Simulation summary

SiCl(CH₃)₃ on Ir(111) by optB88-vdW//rev-vdW-DF2 (remark: the same calculation in rev-vdW-DF2 missed its lab check on binding energies) -> G_ads (harmonic), 10 Pa, 200 °C 0.48 eV, G_ads (harmonic), 10 Pa, 300 °C 0.71 eV, G_ads (harmonic), 10 Pa, 400 °C 0.95 eV
atomic I adsorbed on Ni/Si-terminated NiSi(010) (axes b < a < c) by RPBE//rev-vdW-DF2 (remark: the same calculation in rev-vdW-DF2 missed its lab check on binding energies) -> G_ads (harmonic), 10 Pa, 200 °C -1.13 eV, G_ads (harmonic), 10 Pa, 300 °C -0.93 eV, G_ads (harmonic), 10 Pa, 400 °C -0.73 eV
Mo(C₆H₆)(CO)₃ on Mo(110) by optB88-vdW//rev-vdW-DF2 (remark: the same calculation in rev-vdW-DF2 missed its lab check on binding energies) -> G_ads (harmonic), 10 Pa, 200 °C -3.51 eV, G_ads (harmonic), 10 Pa, 300 °C -3.17 eV, G_ads (harmonic), 10 Pa, 400 °C -2.84 eV
MoO₂Cl₂* on Si-terminated Mo₃Si(110) by RPBE//rev-vdW-DF2 (remark: the same calculation in rev-vdW-DF2 missed its lab check on binding energies) -> G_ads (harmonic), 10 Pa, 200 °C 0.49 eV, G_ads (harmonic), 10 Pa, 300 °C 0.78 eV, G_ads (harmonic), 10 Pa, 400 °C 1.07 eV